Calculated properties

Compound, Case, Method, Remark, Result
gaseous AlO2, name: aluminium dioxide, binary-encounter-Bethe (BEB) theory on Hartree-Fock orbitals with an ωB97M-V threshold, not checked against measurements, peak electron-impact TICS 5.51 Å²; energy of the electron-impact ionisation cross-section maximum 84 eV
amorphous TiO2 surface with an OH density of 4.1 nm⁻², "reaction O-H* + Hf(NMe2)4 → O-Hf(NMe2)3* + HNMe2 (Hf(NMe2)4 = tetrakis(dimethylamido)hafnium) at a full inhibitor layer of pyridine (bound by pyridine + H* → C5H6N*; 1.4 per nm²), less one molecule per cell,, surface cell area 1.46 nm²", rev-vdW-DF2//r2SCAN+rVV10, not checked against measurements; one patch of a glass that a learned potential made, "final-state energy with products adsorbed, relative to reactants at infinite separation -2.93 eV; reaction energy between isolated reactants and isolated products -1.66 eV"
Sc in place of Al paired with O in place of N at the 180° domain wall on (21-30) in wurtzite AlN, "an IDB* with a kink every 2½ cells, whose step moves those kinks, charge +1, defect at (0.333, 0.667, 0) and (-0.333, 0.333, 0) of the non-polar parent's cell, one defect per 123 Å² of wall", LDA on r2SCAN+rVV10 geometries, "not checked against measurements; uncorrected for its images' field, which can attract the wall", "trapping energy of the defect at the domain wall, positive if attractive 0.227 eV; absolute value of the defect energy difference between the two domains 0.000 eV"
sphalerite-type Al0.67Sc0.33N with Ga occupying 25% of the cation sublattice, "relaxed lattice parameters and positions (zero stress), one Al20Sc16Ga12N48 SQS, no configurational averaging", r2SCAN+rVV10, -, lattice parameter a 4.562 Å
a 2-atom Rh cluster on bare GaAs(110), "lowest form found, including any reaction with the surface", PBEsol, "the same calculation in r2SCAN+rVV10 missed its lab check; an atom lies within the surface; it reacts with the surface, and a lower structure may well be missing", Eb/n relative to isolated adatoms (positive = attractive) 0.23 eV; excess energy per atom relative to the bulk metal 0.91 eV; energy released per atom on forming the adsorbed cluster from free gas-phase atoms (positive if exothermic) 5.77 eV
amorphous indium gallium zinc oxide with an atomic ratio of In:Ga:Zn = 1:3:2, "O atom (bonded to 1 Ga and 3 Zn; 3.24 Å from the defect) at an O vacancy holding one H (charge -1; as H on metal; the missing O was bonded to 1 In, 1 Ga and 2 Zn; nearest metals Zn at 1.4 Å, Ga at 1.6 Å, Zn at 2.3 Å, In at 2.4 Å and Ga at 3.4 Å)", r2SCAN, "such values missed their lab check; a learned potential made the glass; it may ionize in a larger cell; metals trap two of the electrons, and in HSE06 such forms are almost never as stable as charge +1", ¹⁷O QCC (C_Q) 2.67 MHz; asymmetry ηQ of the quadrupole coupling tensor 0.64
TiF4 adsorbed at the bare (110) facet of NiAl, "not dissociated, surface concentration 1.08E14 cm-2", r2SCAN+rVV10, this method missed its lab check, adsorbate binding energy Eb (more negative = stronger binding) -1.52 eV
"ZrO2 in the antipolar Pbca structure, dual-substituted on the cation sublattice with 12.5% In and 12.5% Ta", "relaxed lattice parameters and positions (zero stress), one Zr24In4Ta4O64 SQS, no configurational averaging", LDA, not checked against measurements, "min(apc, bpc, cpc) 4.974 Å; intermediate pseudocubic lattice constant 5.025 Å; long-axis lattice parameter of the pseudocubic cell 5.196 Å"
Zn6 cluster adsorbed on the clean (-111) surface of monoclinic HfO2, "lowest-lying isomer found, unreacted with the support", rev-vdW-DF2, the same calculation in r2SCAN+rVV10 missed its lab check, Eb/n relative to isolated adatoms (positive = attractive) 0.19 eV; energy to remove one atom from the cluster as an isolated adatom 0.26 eV; excess energy per atom relative to the bulk metal 0.65 eV; energy released per atom on forming the adsorbed cluster from free gas-phase atoms (positive if exothermic) 0.45 eV; fragmentation energy into adsorbed clusters of 4 and 2 atoms 0.57 eV; fragmentation energy into adsorbed clusters of 3 and 3 atoms 0.52 eV
pristine molybdenum (110) substrate, "C atom (bonded to 3 H and C) of intact adsorbed acetylacetone (enol), surface concentration Γ = 0.89 nm⁻²", r2SCAN ΔSCF on r2SCAN+rVV10 geometries, not checked against measurements, "core-level C 1s binding-energy shift (relative to C bonded to 3 H and C in gaseous Hacac, 1.50 Å from its heavy neighbour, after adding the adsorbate-free surface's work function) -1.22 eV; initial-state part of the C 1s shift (relative to C bonded to 3 H and C in gaseous Hacac, 1.50 Å from its heavy neighbour, after adding the adsorbate-free surface's work function) 1.59 eV; final-state (screening) part of the C 1s shift (relative to C bonded to 3 H and C in gaseous Hacac, 1.50 Å from its heavy neighbour, after adding the adsorbate-free surface's work function) -2.81 eV"
the aqueous equilibrium C5H11NO2S ⇌ C5H10NO2S⁻ + H⁺, "ligand, in any protonation state: L-methioninate", r2SCAN-D4/SMD//B3LYP-D4 with no outer waters and a literature proton hydration energy, the same calculation in ωB97M-V/SMD missed its lab check; the method's mean absolute error on like measurements is 3.4 log units, pKa value at 25 °C 11.5
gas-phase dissociative ionization e⁻ + AlEt2Cl → AlEtCl⁺ + C2H5 + 2 e⁻, -, r2SCAN-D4//ωB97X-D3(BJ), not checked against measurements, reaction threshold energy from thermochemistry at 0 K 9.92 eV